DFT results

SnW2MoS8 (Pmm2), I_S (next to 1 Mo and 2 W), substitution level 1/16 by r2SCAN meta-GGA => density of states within about 0.4 eV of the Fermi energy 0.239 states/eV per atom
TaPt2SSe5 (Cm), atomically thin sheet, 2-layer slab by r2SCAN+D3(BJ) (remark: doubtful) => vacuum work function 4.47 eV
SrFe2P4 (I4/mmm) by PBEsol+DMFT => largest local d moment surviving at long times in the paramagnet 0.200 μ_B, maximum instantaneous local moment of a d shell 1.654 μ_B
Ta2NbAl9 (I4/mmm), Pb_Al (site 4 of 4), substitution level 1/36 by r2SCAN+rVV10 (remark: doubtful: it includes the strain energy of another functional's geometry) => ΔE_sub 2.47 eV
Y2Sc3AlN6 (C2), Va_N^× (site 1 of 3), 48 atoms per supercell by r2SCAN meta-GGA => mean outward relaxation of the nearest neighbours around the defect 0.083 angstrom, maximum host-atom displacement Δr_max 0.156 angstrom
Th4N2Bi2SO (C222) by OFR2 => effective mass of electrons 0.28 m0
SrAg6F8 (R-3), neutral F vacancy (7-fold site), 30-atom cell, from the pure elements by TM (remark: doubtful: it includes the strain energy of another functional's geometry) => formation energy 2.36 eV
TiTaNbRh (F-43m) by MACE-MPA-0 (machine-learned potential) => heat of formation -0.35 eV/atom
La3Cu4Al4 (I-42m), Ag substituting for Cu, 1 in 12 by HSE12 => density of states within about 0.4 eV of the Fermi energy 0.387 states/eV per atom
Pt3Ni2Al3 (P4mm) by EAM (force field) (remark: doubtful: it relaxed to a cell whose proportions differ from the given one's by over 8%) => atomic volume 14.2 Å3/atom
Li2HCl (R-3m), (11-20) slab, 8.3 Å thick film by HSE06@PBE => theoretical direct gap E_g,dir 4.580 eV
Be2ZnSe3 (Cc), (010) slab, 16.9 Å thick film by HSE06 hybrid DFT => ionisation energy 6.38 eV
SrMg2Ag (Cmcm) by r2SCAN meta-GGA => atomic volume 27.0 Å3/atom
Nb2MoRu (Fm-3m) by r2SCAN meta-GGA => a 6.374 angstrom
Sb4AsTe7 (P-3m1), Si_As, substitution level 1/4 by DFT-LDA => density of states within about 0.4 eV of the Fermi energy 0.352 states/eV per atom
ordered inverse spinel Mg2TiO4, Sb_Mg (4-fold site), substitution level 1/8 by mBJ => net spin magnetic moment per cell 1 μ_B, highest spin magnetic moment among all atomic sites 0.449 μ_B